Simulation summary

zinc-blende InAs [F-43m], P on As's site, neutral by PBEsol (remark: the host's gap nearly or wholly closes in this functional) -> stretching force constant between P and In (the 4 nearest In) 5.1 eV/Å²